Calculated properties

inyoite (CaB$_{3}$O$_{3}$(OH)$_{5}$·4H$_{2}$O)
functional: PBE+D3
cell parameter a: 8.245 angstrom
unit-cell edge length b: 12.050 angstrom
unit cell dimension c: 10.554 angstrom
crystallographic angle β: 114.23 °

FLiBe in R$\bar{3}$
functional: BEEF-vdW
cell parameter a: 13.570 angstrom
unit cell dimension c: 9.066 angstrom
experimental value: a = 13.29, c = 8.91 Å (Be2SiO4 type, single crystal, hexagonal cell, single-crystal X-ray diffraction)

rock salt lithium fluoride
functional: BLYP
static dielectric constant ε$_{0}$: 12.6
experimental value: static permittivity 9 (298 K, dc)

Pr$_{2}$Te$_{4}$O$_{11}$ in C2/c, r²SCAN-relaxed geometry
functional: HISS
remark: 4f levels left out
calculated direct band gap: 5.42 eV